CaPtF6(11-20)/PbS(100) by r2SCAN+rVV10 with HSE06 band edges -> VBM of CaPtF6 relative to PbS -3.80 eV, CBM of CaPtF6 relative to PbS 0.403 eV
Gd2O3(110)/CuBS2(101) interface by r2SCAN+rVV10 -> ideal work of separation 1.55 J m-2, shortest film–substrate distance 1.33 Å, interface dipole potential -2.26 eV
InSe(0001) [P63/mmc]/GaGeTe(0001) interface by r2SCAN+rVV10 -> ideal work of separation 0.252 J m-2, shortest film–substrate distance 3.95 Å, interface dipole potential 0.141 eV
YF3(101)/KLuS2(0001) by r2SCAN+rVV10 with HSE06 band edges -> VBM of YF3 relative to KLuS2 -7.47 eV, CBM of YF3 relative to KLuS2 -0.439 eV